DFT results

Within PBEsol, Zn substituting for Mo at the (112)[1-10] symmetric tilt grain boundary in C11b MoSi2 (one solute atom per 0.82 nm²) (remark: not checked against measurements) is found to have a segregation energy from a substitutional site in bulk MoSi2 (negative if bound) (most stable site) of -0.98 eV.